First-principles data

## MgZn2CdO4 (Pmmm)
SevenNet-0 (machine-learned potential) results
volume: 11 Å³/atom